r2SCAN predicts that RbClF2 (C2/m, No. 12) has a θ_D from the mean sound velocity of 141.3 K. PBEsol predicts that Sr3S2Te (P-3m1, No. 164) has a θ_D from the mean sound velocity of 281.0 K.